Computed values

We ran MACE-MPA-0 (machine-learned potential) on YTiC (#129) and found that its bulk modulus B is 83 GPa.

We ran DFT-PBEsol on Ta2NbSi (#40) (+1% biaxial strain in the (010) plane) and found that its density of electronic states g(E) within roughly 0.2 eV on either side of the Fermi level is 1.082 states/eV per atom, its E_strain is 2.914 meV/atom and its mean in-plane stress σ_∥ (positive = tensile) is 2.925 GPa.

We ran PBEsol on HSE06 bands with spin–orbit coupling on GaBAs2 (#160) (+1% biaxial strain in the (10-10) plane) (remark: doubtful: the result may have an error that comes from the set-up or the analysis) and found that its 300 K electron mobility averaged over x, y and z is 296.3 cm²/(V s), its electron mobility at 300 K averaged over directions in the strained plane is 341.2 cm²/(V s), its electron mobility perpendicular to the strained plane at 300 K is 206.7 cm²/(V s), its p-type carrier mobility at 300 K (orientational average) is 764.5 cm²/(V s), its mean μ_p within the strained plane at T = 300 K is 512.4 cm²/(V s) and its hole mobility μ_h normal to the plane of strain at 300 K is 1269 cm²/(V s).

When PtTeCl2 (P21/m) is calculated with rVV10, the bulk modulus B is 26 GPa.

We ran BLYP on Pb4CdTe5 (I4/m) (remark: doubtful: the gap is so narrow that the bands may be inverted) and found that its m_e* is 0.17 m₀.

When ScAuO2 (R-3m) (+1% biaxial strain in the (0001) plane) is calculated with rev-vdW-DF2, the computed E_g is 1.97 eV.

When ordered Mg3In0.5Al0.5 (#38) is calculated with DFT-HSE06, the bulk modulus B is 42 GPa.

When Mo3B4 (#71) is calculated with DFT-r2SCAN, the volume is 9.6 Å³/atom.

We ran Stillinger-Weber (force field) on Hg5Se2Te3 (R3m) and found that its elastic stiffness coefficient c44 is 14.21 GPa, its Poisson's ratio ν_H in the Hill approximation is 0.345, its longitudinal wave velocity of the polycrystalline aggregate is 2.856 km/s, its transverse acoustic velocity v_T in polycrystalline form is 1.388 km/s and its elastic-constant Debye temperature T_D is 147.2 K.

When TaW5Rh2 (P-4m2) is calculated with DFT-PBEsol, the computed E_g is 0.00 eV.

We ran DFT-PBEsol on Ge2Sn2S3Se (#160) (+2.25% shear strain between [1-100] and [0001]) (remark: without LO-TO splitting) and found that its ω_max(Γ) is 245 cm-1.

We ran r²SCAN+rVV10 on Sn3PtS6Se2 (#156) (-2.4% uniaxial strain along [11-20]) and found that its computed lowest direct band-gap energy E_dir is 1.657 eV.

When Ru2IrNi2Al5 (#99) (-1.5% uniaxial strain along [100]) is calculated with PET-OMat-S (machine-learned potential), the volume is 12.9 Å³/atom.

When Ti3Zn2Ga (#123) (+0.75% biaxial strain in the (001) plane) is calculated with r²SCAN+SOC, the volume is 15.3 Å³/atom.

We ran rSCAN on Ge3Si7 (R3m) (remark: doubtful: it includes the strain energy of another functional's geometry) and found that its ΔE_f is 0.01 eV atom⁻¹.

When Ba2Zn4AlGaCd2 (Amm2) is calculated with DFT-r2SCAN, the lowest zone-center optical phonon frequency (negative if imaginary) is 44.30 cm-1.